Calculated properties

Crystal	Symmetry	Method	Mean first-shell distance at the Lu site [Å]
monoclinic Lu2GaAlO6	No. 12	LDA	2.207